HfNbO4 (space group P-4m2, tetragonal) by DFT-PBE (remark: doubtful) → density of states within about 0.4 eV of the Fermi level 0.519 states/eV per atom
CsGaRe2O6 (space group P4/mmm), N substituting for O (4-fold site), 8.33% N by DFT-PBEsol → density of states within about 0.4 eV of the Fermi level 0.496 states/eV per atom
TiNiSi4 (space group R-3m), neutral Si vacancy (7-fold site), 24-atom cell by DFT-PBEsol → density of states within about 0.4 eV of the Fermi level 0.435 states/eV per atom
Ca2P (space group R-3m, rhombohedral), ε_biaxial = -1%, strain plane (0001) by DFT-PBEsol → density of states within about 0.4 eV of the Fermi level 0.521 states/eV per atom
FeCoPtNi (space group Pmmm, orthorhombic), Cu dopant on a Co site (CuCo), with 25% copper by DFT-PBE → density of states within about 0.4 eV of the Fermi level 0.738 states/eV per atom, spin polarisation near the Fermi level -45.35 %, net spin moment of the cell 21.01 μB, largest spin moment on one atom 2.977 μB
Cr3Si-type triniobium aluminide by LAK → density of states within about 0.4 eV of the Fermi level 1.170 states/eV per atom
TiMoS4 (space group P-6m2, hexagonal), Bi dopant on a Mo site (BiMo), 1 in every 4 substituted by rev-vdW-DF2 → density of states within about 0.4 eV of the Fermi level 0.463 states/eV per atom
ZrSnS2Te2, isolated sheet by DFT (r2SCAN) → density of states within about 0.4 eV of the Fermi level 0.260 states/eV per atom
Mg10InAs (space group Amm2, orthorhombic), neutral As-on-Mg antisite (AsMg) (site 3 of 7), 36 atoms per supercell by DFT-PBE → density of states within about 0.4 eV of the Fermi level 0.373 states/eV per atom
TiNbAl6 (space group C2/m, monoclinic) by DFT (r2SCAN) → density of states within about 0.4 eV of the Fermi level 0.302 states/eV per atom
L12 PdPt3 by DFT-PBE (remark: doubtful) → density of states within about 0.4 eV of the Fermi level 1.561 states/eV per atom, energy of mixing from Pd and Pt in the Fm-3m structure -23.25 meV/atom
Si4GeC3 (space group P-43m) by RPBE → density of states within about 0.4 eV of the Fermi level 0.116 states/eV per atom
AgCuAs2Te2 (space group Pmn21, orthorhombic) by SCAN → density of states within about 0.4 eV of the Fermi level 0.227 states/eV per atom
ZrTi3Mo4Si8 (space group C2, monoclinic), neutral Zr-on-Ti antisite (ZrTi) (site 1 of 2), 32 atoms per supercell by DFT-PBE → density of states within about 0.4 eV of the Fermi level 0.601 states/eV per atom
ordered TiGe0.25Si1.75 (space group C2, monoclinic), neutral Ti-site vacancy (VTi) (site 3 of 3), 24 atoms per supercell by DFT-PBEsol → density of states within about 0.4 eV of the Fermi level 0.446 states/eV per atom
fcc Ir (space group Fm-3m), neutral Ir interstitial, 27-atom cell by DFT-PBEsol → density of states within about 0.4 eV of the Fermi level 0.912 states/eV per atom